First-principles data

crystal	space group	case	method	vertical relaxation of surface barium (negative towards the centre of the slab) [angstrom]
Ba1 Ca2 Mg9(10-11) slab	R-3m	outermost layer half a layer of Ba, subsurface Mg	r²SCAN	-0.12